Calculated properties

Within PBEsol+DMFT, Al3 Nb2 Pt1 (Cmmm, No. 65) is found to have a maximum long-time d-shell magnetic moment in the paramagnetic phase of 0.105 μB, a maximum instantaneous local moment of a d shell of 1.726 μB and a quasiparticle mass enhancement of 1.096.
Within r2SCAN, ZrVW (P4/nmm) is found to have a ρ(300 K) of 50 μΩ·cm.